Crystal  Symmetry  System  Functional  Remark  Result
orthorhombic Hf0.5Zr0.5O2 between TiN(111) electrodes with 5.6 more O per nm²  -  Ti atom (bonded to 3 N at 2.03 to 2.08 Å, 1 O at 2.37 Å and 1 Si at 2.54 Å; bonded to the added Si; in the electrode's outer plane that the polarization points towards) at Si on Hf's site (2.0 Å into the orthorhombic Hf0.5Zr0.5O2 from the electrode's outer plane that the polarization points towards) in a stack  r2SCAN ΔSCF  atoms' shifts narrowly missed their lab check; one small model of the interface; the oxide has a head-to-head domain wall; includes a wider rearrangement of the stack; atoms move off their sites  Ti 2p chemical shift relative to the same atom in the absence of the defect -0.49 eV
hydroxylated anatase TiO2(001) slab with 4.7 terminally bound OH per nm² of surface  -  intact adsorbed MoF6, at a coverage of 0.78/nm²  r2SCAN on r2SCAN+rVV10 geometries  the real surface's full reconstruction is left out; at best metastable, as a reacted form is lower  ΔE_vac (adsorbate-covered minus adsorbate-free surface) 0.33 eV
oxygen-vacancy–fluorine complex near the interface of an amorphous HfO2 film on amorphous SiO2  -  2.0 Å into the a-HfO2 from interface 1  HSE06 hybrid DFT  one site in one model; the defect moves or rebonds away from this site; a lower structure may be missing; not checked against measurements  fluorine binding energy (positive when bound, relative to the free atom) for EF at the top of the valence band of amorphous HfO2 2.68 eV; detachment energy of fluorine as a free atom when the Fermi level lies at midgap of amorphous HfO2 5.46 eV
rhombohedral LaAlO3  R-3c  N on O's site next to Sr on La's site, charge +2, atom: O with 1 N at 1.46 Å, 1 Al at 1.97 Å, 3 La at 2.60 to 3.10 Å and 1 Sr at 2.74 Å, 1.5 Å from the defect  HSE06 ΔSCF on r2SCAN geometries  such values missed their lab check  O 1s binding energy shift with respect to the pristine bulk 2.66 eV
SiFI2* → SiFI* + I* on Si-terminated ZrSi2(021) (c < a < b)  -  -  harmonic transition-state theory on r2SCAN+rVV10//rev-vdW-DF2  the same calculation in rev-vdW-DF2 missed its lab check on barriers  200 °C forward rate constant, log10(k/s⁻¹) 8.4; 300 °C forward rate constant, log10(k/s⁻¹) 9.2; 400 °C forward rate constant, log10(k/s⁻¹) 9.7; log10 of the reverse rate constant in s⁻¹ at 300 °C, per site at unit coverages -0.1
interface diffusion of F along the Rh(111)‖3C-SiC(111) coincidence interface (Si-terminated 3C-SiC)  -  4:3 supercell match, relative rotation 30°, with the strain (0.7% and 0.7%) applied to SiC  RPBE  the same calculation in r2SCAN missed its lab check; an idealized interface  activation energy for diffusion along [-101] (including any defect formation energy) 2.21 eV; activation energy for diffusion along [1-21] (including any defect formation energy) 2.21 eV; activation energy in the easiest direction minus the bulk value -0.11 eV; activation energy in the easiest direction minus the bulk value, plus the segregation energy -2.29 eV
pristine NiSi(010) in the Pnma setting with b as the smallest lattice parameter  -  S atom (in F2S; bonded to 2 F, and to Ni of the surface) of reacted SF4 (split into F2S (on Ni) and 2 × F (on Si)), at a coverage of 0.89/nm²  r2SCAN+rVV10  the thin slab distorts; the surface is metastable, as it has a lower form; other products may be lower  shortest S-F bond distance 1.62 Å; maximum S–F bond length 1.63 Å; adsorbate–surface S–Ni bond length 2.10 Å; Δz above the uppermost heavy atom of the adsorbate-free surface 1.9 Å
free-standing (011) slab of polar orthorhombic (Pca21) Hf0.5Zr0.5O2 with 8 cation layers  -  polar axis c, Hf and Zr in alternate planes, with 1 × (O replaced by N on the positive face and O replaced by F on the negative face) per 37 Å² cell  HSE06 on r2SCAN+rVV10 geometries  not checked against measurements; the bare film is only metastable  energy change from the bare film (per pair of charges put on the faces, taking up HF and NH3 and giving off H2O, negative if favorable) 0.027 eV; change in ionization potential relative to the bare film (from the bulk VBM, averaged over both surfaces) 0.22 eV
alpha-CaF2  -  Sn replacing Ca complexed with a Ca vacancy, lowest-energy state along the hop path  DFT (PBEsol)  a rival form or path lies close; not checked against measurements  algebraically smallest eigenvalue of Pij, the elastic dipole tensor, in the 0 charge state (positive if the crystal expands) 0.4 eV; second-largest principal component of the elastic dipole tensor for charge state 0 (positive if the defect expands the lattice) 2.1 eV; highest principal component of the elastic dipole tensor, P_max (charge state 0, positive for expansion of the host) 2.3 eV
gas-phase ligand metathesis Zr(N(CH3)2)4 + AlH3 → ZrH(N(CH3)2)3 + AlH2(N(CH3)2)  -  -  collision-limit rate theory on PBE0-D3(BJ)//ωB97X-D3(BJ)  not checked against measurements; no saddle was found, and the real rate may be far lower; the pair may be trapped as a complex  log10 rate constant (upper bound, cm3 molecule-1 s-1, 100 °C, high-P limit) -9.4; log10 rate constant (upper bound, cm3 molecule-1 s-1, 200 °C, high-P limit) -9.4; log10 rate constant (upper bound, cm3 molecule-1 s-1, 300 °C, high-P limit) -9.3; log10 rate constant (upper bound, cm3 molecule-1 s-1, 400 °C, high-P limit) -9.3
Cl_1 on clean InP(110)  -  -  rev-vdW-DF2  not checked against measurements  adsorption energy referenced to the isolated gas-phase atom (negative if bound) -2.435 eV
zircon-type ZrSiO4  -  P replacing Si complexed with Y replacing Zr, lowest-energy configuration for each charge state  r2SCAN meta-GGA  the pair may not be bound; its two charges lie on unlike sites or axes; not checked against measurements  (0/2-) CTL above the VBM 5.03 eV; shift per unit pressure of the (0/-2) defect level measured from the valence band edge, ET − EV 24 meV/GPa; linear pressure coefficient of E_CBM − ε(0/-2) 4 meV/GPa
BN  F-43m  Cu on B's site, charge -1, spin 1/2, about Cs symmetry, nucleus: B with 4 N at 1.51 to 1.59 Å, 2.58 Å from the atom with the most spin, mean of 2 alike, the higher in isotropic coupling's size of 2 such  HSE06 hybrid DFT  in a test radical the isotropic part was over 25% off the all-electron value  A(¹¹B) principal value (smallest in magnitude) -1.38 MHz; intermediate-magnitude principal value of the ¹¹B hyperfine tensor -3.97 MHz; largest-magnitude principal value of the ¹¹B hyperfine tensor -4.93 MHz; part of the ¹¹B hyperfine constant a_iso due to core-electron spin polarization 0.39 MHz
gaseous BFBr2  -  name: dibromofluoroborane  G0W0@ωB97X-D3(BJ)//ωB97X-D3(BJ)  -  vertical ionization energy from occupied level 7 (counted from the HOMO, degenerate levels as one) 17.3 eV; vertical ionization energy from occupied level 8 (counted from the HOMO, degenerate levels as one) 17.5 eV; vertical ionization energy from occupied level 9 (counted from the HOMO, degenerate levels as one) 19.9 eV
gaseous WF2Cl4  -  name: tetrachlorodifluorotungsten  G0W0@ωB97X-D3(BJ)//ωB97X-D3(BJ)  not checked against measurements  vertical ionization energy from occupied level 13 (counted from the HOMO, degenerate levels as one) 26.1 eV; vertical ionization energy from occupied level 14 (counted from the HOMO, degenerate levels as one) 36.6 eV; vertical ionization energy from occupied level 15 (counted from the HOMO, degenerate levels as one) 37.4 eV
extra Ge atom in organosilicate glass (SiCOH) with one methyl group to three Si  -  charge q = +2, EF − E_VBM = Eg/2, mean of the per-cell minimum-energy sites  DD-PBE0 on r2SCAN geometries  not checked against measurements; the glass is a bond-switching model  solution energy relative to a free Ge atom -0.05 eV
ferroelectric orthorhombic (Pca2_1) Hf0.5Zr0.5O2(111) sandwiched between short-circuited Pt(111) electrodes  -  6 cation planes thick, ordered alloy, fcc Pt strained to fit the film, abrupt single-domain model, polarization counted from cubic fluorite, with 1/2 O removed and 1/2 N added for each outermost cation at its top interface, polarized away from the top interface  LDA on r2SCAN+rVV10 geometries  not checked against measurements; an electrode reconstructed in the reference capacitor  change in electron barrier height at the top interface relative to the stoichiometric interface -0.30 eV
NO adsorbed on bare wurtzite ZnO(10-10)  -  coverage 0.75 per nm², intact  r2SCAN+rVV10  not checked against measurements  adsorption energy (negative if bound) -0.60 eV
interfacial diffusion of H at the Cu(111)/TaN(0001) coincidence interface with N-terminated WC-type TaN  -  4:3 supercell match, relative rotation 30°, with the strain (-0.6% and -0.6%) applied to TaN  RPBE  the same calculation in r2SCAN missed its lab check; an idealized interface  activation energy for diffusion along [-101] (including any defect formation energy) 0.86 eV; activation energy for diffusion along [1-21] (including any defect formation energy) 0.86 eV; activation energy in the easiest direction minus the bulk value 0.55 eV; activation energy in the easiest direction minus the bulk value, plus the segregation energy -0.02 eV
β-ZrF4(100) with one added ZrF4 unit  -  reaction Zr* + CH3CN(g) → Zr(CH3CN)* at the added Zr atom (originally bonded to 6 F), 1.54 nm² cell  ωB97M-V//r2SCAN+rVV10  not checked against measurements  energy change on ligand uptake -1.44 eV
interstitial H near the interface of Al2O3 on In-terminated InAs(001)  -  1.0 Å into the InAs from interface 2, the lower cation-terminated (001) face of InAs against Al2O3, bonded to 1 O at charge +1, bonded to 1 In at charge -1, Fermi level at the VBM of InAs, against H2 molecules  HSE06 hybrid DFT  one site in one model; not converged with the cell's size; not checked against measurements  E^f (q = +1) -1.39 eV
H-containing amorphous SiBCN (8 at.% H, simulated as Si28B24N54C8H10)  -  one NO molecule, at one cell's bottleneck, in a ring of 8 Si, 3 B and 11 N atoms, centred 1.95 Å from the nearest atom of the undisturbed glass, closest contact O to H 2.00 Å  transition-state theory on r2SCAN+rVV10  not checked against measurements; the glass is a bond-switching model; the search can miss sites where the gas takes an electron or reacts; for the intact gas, which may also react with the glass; uncertain by an order of magnitude or more; a real film may be far more permeable  decadic logarithm of the gas permeability coefficient in mol·m⁻¹·s⁻¹·Pa⁻¹ for that cell at infinite dilution and 200 °C -23.4; decadic logarithm of the gas permeability coefficient in mol·m⁻¹·s⁻¹·Pa⁻¹ for that cell at infinite dilution and 400 °C -21.1
2H-AlN  -  Mg replacing Al complexed with Si replacing Al, charge +1, spin 1/2, about C1 symmetry, nucleus: Mg with 4 N at 1.98 to 2.24 Å, part of the defect, 2.24 Å from the atom with the most spin  PBEsol on HSE06 geometries  the isotropic part lacks core polarization  ²⁵Mg isotropic hyperfine coupling constant 3.72 MHz; b(²⁵Mg) = (A∥ − a)/2 -1.14 MHz
β-Ga2O3  C2/m  Re on Ga's site, on the Ga site with 6 O neighbours at a mean 2.00 Å, net spin 0 μB at charge +4 and 1 μB at charge +3, in a metastable form at charge +4  HISS  the carrier changes its orbital on the way; from an extrapolated curve; such barriers missed their lab check, and real ones can be far lower  ΔEb for electron capture, q = +4 (classical, from potential energy curves along the configuration coordinate) 2.19 eV